First-principles data

hafnium titanate (HfTiO4) in Pmmn, #59 / PBE / cell volume per atom 10.8 Å3/atom
InGaS2 in R3m, +1% biaxial strain in the (0001) plane / LDA / cell volume per atom 23.0 Å3/atom
zinc-blende gallium(III) antimonide / LAK / calculated smallest valence-to-conduction band gap at the same k-point 0.177 eV [measured: band gap 0.75 eV (zincblende, 300 K)]
CdI2-type magnesium diiodide in P-3m1, #164, +1.6% biaxial strain in the (0001) plane / HSE03 / calculated energy gap 4.11 eV
ScGa2N3 in P3m1, #156 / r2SCAN / bulk modulus 171 GPa
AlGa3N4 in P3m1, -0.75% uniaxial strain along [11-20] / r2SCAN / cell volume per atom 11.1 Å3/atom
VAl2 in I4/mmm, #139 / SevenNet-0 (machine-learned potential) (remark: not the ground state; doubtful: it relaxed to a cell whose proportions differ from the given one's by over 8%) / cell volume per atom 14.7 Å3/atom
Y2CoIn8 in P4/mmm / PBE / a 4.605 angstrom / lattice constant c 12.21 angstrom
TaNbN2 in Pm, +2% uniaxial strain along [100] / r2SCAN / cell volume per atom 11.6 Å3/atom
Si5C4Ge in R3m, #160 / PET-OMAD-S (machine-learned potential) / lowest zone-center optical phonon frequency (negative if imaginary) 24.39 cm⁻¹
NbPF in Cmmm, #65, -2.4% uniaxial strain along [010] / PBEsol / cell volume per atom 15.7 Å3/atom
Fe2CoNi in P4/mmm, #123, -1.5% biaxial strain in the (001) plane / PBE / net magnetic moment μ 1.99 μB/atom